Calculated properties

1. AlN(10-10) slab with each top Al terminated by a single NH2 and each top N by a single H, surface N atom (bonded to 3 H and Al; donating an H bond to N, donating an H bond to O; 0.1 Å above the adsorbate-free surface's top heavy atom) beside reacted acetic acid (split into C2H3O2 (with no bond to the surface) and H (on N)), coverage 1.08 × 10¹⁴ cm⁻²: PBEsol ΔSCF on r²SCAN+rVV10 geometries (remark: its lab check passed, but had no case like this; other products may be lower) N 1s BE (vs. E_vac of the adsorbate-free surface, one-point calibration to experiment) 403.72 eV, N 1s core-level shift with respect to the substrate line 2.78 eV
2. bare β-Ga2O3 (010) surface, N atom (in C2H6N; bonded to 2 C, and to 2 Ga of the surface) of reacted SiMe2(NMe2)2 (split into C4H12NSi (on Ga and O) and C2H6N (on Ga)), coverage 0.73 × 10¹⁴ cm⁻²: HSE06 ΔSCF on r²SCAN+rVV10 geometries (remark: its lab check passed, but had no case like this; the surface is metastable, as it has a lower form; other products may be lower) N 1s BE (vs. E_vac of the adsorbate-free surface, one-point calibration to experiment) 405.06 eV
3. (001)-oriented monoclinic HfO2 between (001)-oriented TaN electrodes, N atom (bonded to 5 Ta at 2.06 to 2.21 Å; 2.4 Å from the defect's centre; 2.1 Å into the electrode from the electrode's outer plane) at interstitial O (3.4 Å into the electrode from the electrode's outer plane) in a stack: LAK ΔSCF on r²SCAN geometries (remark: atoms' shifts narrowly missed their lab check; one small model of the interface; the stack has a lower, rebuilt form; includes a wider rearrangement of the stack) Fermi-level-referenced N 1s binding energy (calibrated with one measured line) 397.46 eV, N 1s binding energy shift with respect to the average peak position within the electrode without the defect -0.18 eV
4. clean TiN(100) surface, N atom (bonded to 2 C and Si, and to Ti of the surface) of intact adsorbed SiH3(NMe2), coverage 0.86 × 10¹⁴ cm⁻²: PBEsol ΔSCF on r²SCAN+rVV10 geometries (remark: its lab check passed, but had no case like this; the hole is probably overscreened in this small cell) N 1s core-level binding energy relative to EF (calibrated against one experimental peak) 399.84 eV, N 1s core-level shift with respect to the substrate line 2.41 eV
5. bare NiSi(010), in the setting Pnma, whose b is the shortest axis, N atom (in C2H6N; bonded to 2 C, and to Si and Ni of the surface) of reacted Ta(NMe2)5 (split into C8H24N4Ta (on Ni and Si) and C2H6N (on Ni and Si)), coverage 0.44 per nm²: PBEsol ΔSCF on r²SCAN+rVV10 geometries (remark: its lab check passed, but had no case like this; the thin slab distorts; the surface is metastable, as it has a lower form; other products may be lower) N 1s core-level binding energy relative to EF (calibrated against one experimental peak) 399.08 eV
6. bare β-Si3N4 (0001) surface, surface N atom (bonded to 2 Si, and to Al of the adsorbate; 0.2 Å below the adsorbate-free surface's top heavy atom) beside intact adsorbed AlEt3, coverage 0.67 × 10¹⁴ cm⁻²: PBEsol ΔSCF on r²SCAN+rVV10 geometries (remark: its lab check passed, but had no case like this; the surface is metastable, as it has a lower form; at best metastable, as a reacted form is lower) N 1s BE (vs. E_vac of the adsorbate-free surface, one-point calibration to experiment) 403.14 eV, N 1s core-level shift with respect to the substrate line 0.33 eV
7. clean InP(110) surface, N atom (bonded to 2 C, and to In of the surface) of intact adsorbed pyridine, coverage 0.68 × 10¹⁴ cm⁻²: PBEsol ΔSCF on r²SCAN+rVV10 geometries (remark: its lab check passed, but had no case like this; less sure, as electrons probably drifted into a level that the hole pulls down) N 1s BE (vs. E_vac of the adsorbate-free surface, one-point calibration to experiment) 404.68 eV
8. α-cristobalite SiO2(101) at a surface fluorine coverage of 4.9 nm⁻², N atom (bonded to 2 C and Si, and to Si of the surface) of intact adsorbed SiMe2(NMe2)2, coverage 0.61 × 10¹⁴ cm⁻²: HSE06 ΔSCF on r²SCAN+rVV10 geometries (remark: its lab check passed, but had no case like this) N 1s BE (vs. E_vac of the adsorbate-free surface, one-point calibration to experiment) 405.76 eV
9. clean (110) surface of tantalum, N atom (bonded to H and 2 Si, and to Ta of the surface) of intact adsorbed SiMe3(NHSiMe3), coverage 0.81 × 10¹⁴ cm⁻²: r²SCAN ΔSCF on r²SCAN+rVV10 geometries (remark: its lab check passed, but had no case like this) N 1s core-level binding energy relative to EF (calibrated against one experimental peak) 398.88 eV
10. clean (-111)-oriented monoclinic HfO2 surface, N atom (bonded to 2 N, and to Hf of the surface) of intact adsorbed benzotriazole, coverage 0.76 × 10¹⁴ cm⁻²: HSE06 ΔSCF on r²SCAN+rVV10 geometries (remark: its lab check passed, but had no case like this; at best metastable, as a reacted form is lower; less sure, as electrons probably drifted into a level that the hole pulls down) N 1s BE (vs. E_vac of the adsorbate-free surface, one-point calibration to experiment) 407.23 eV
11. bare Cu2O(111), N atom (bonded to 2 C and Si) of intact adsorbed SiMe2(NMe2)2, coverage 0.81 per nm²: PBEsol ΔSCF on r²SCAN+rVV10 geometries (remark: its lab check passed, but had no case like this; another termination may be more stable; the surface is metastable, as it has a lower form) N 1s BE (vs. E_vac of the adsorbate-free surface, one-point calibration to experiment) 404.09 eV
12. clean (111) surface of copper, N atom (in NH2; bonded to 2 H, and to 2 Cu of the surface) of the adsorbed product of the step NH3 → NH2* + H* (NH3 dissociates at a bond to H), coverage 1.14 × 10¹⁴ cm⁻²: PBEsol ΔSCF on r²SCAN+rVV10 geometries (remark: the product may have lower forms) N 1s core-level binding energy relative to EF (calibrated against one experimental peak) 397.65 eV